r²SCAN run on SrPt3Al2 in P6/mmm, Sn substituting for Al, 1 in 12 finished: lattice parameter along the a axis = 5.713 Å, c-axis lattice parameter = 3.927 Å, average bond length at the dopant site (6 nearest neighbors) = 2.672 Å, change in cell volume per atom = 1.365 %
r²SCAN run on BiCsN in C2/m, monoclinic finished: shortest interatomic contact = 1.124 Å
r²SCAN run on AlGa₅As₄Sb₂ in Pmm2, orthorhombic, Al_As (q = 0) center (site 1 of 4), calculated in a cell of 24 atoms finished: mean outward relaxation of the nearest neighbours around the defect = 0.030 Å, maximum displacement of a host atom from its unrelaxed position = 0.060 Å
r²SCAN run on AlGa₂Ru₃, thin (010)-oriented layer, thickness ≈ 13 Å, indexed as {110} in the underlying cubic cell, In substituted for the outermost Ga finished: average DOS within approximately ±0.2 eV of the Fermi level = 0.929 states/eV per atom